DFT results

r²SCAN gives Ce substituting for Sc (CeSc) in wolframite-type scandium tantalate (1/4 substitution) a total spin magnetic moment of the cell of 1 Bohr magnetons and a maximum local spin moment of 0.942 Bohr magnetons.